First-principles data

| Compound | System | Theory | Remark | Result |
|---|---|---|---|---|
| bare Co(0001) surface | Co atom (in C5H5Co; bonded to 5 C, and to 3 Co of the surface) of the adsorbed product of the step Co(C5H5)(CO)* → Co(C5H5)* + CO* (earlier: CoCp(CO)2 dissociates at its bond to CO), adsorbate coverage of 1.19 per nm² | PBEsol ΔSCF on r2SCAN+rVV10 geometries | not checked against measurements; the product may have lower forms; about the mean of a spin-split line; less sure for a transition metal in a compound | core-level Co 2p3/2 binding-energy shift (relative to Co bonded to 7 C in gaseous CoCp(CO)2, after adding the adsorbate-free surface's work function) -3.05 eV |
| bare CoSi2(111), ending in a Si-Co-Si trilayer | surface Co atom (bonded to 7 Si, and to Ta of the adsorbate; 0.4 Å below the adsorbate-free surface's top heavy atom) beside intact adsorbed TaF5, coverage 0.91 per nm² | RPBE ΔSCF on r2SCAN+rVV10 geometries | its lab check passed, but had no case like this; partly dissociated, with a bond stretched by over 18% | ΔBE(Co 2p3/2) vs. the substrate peak 0.35 eV |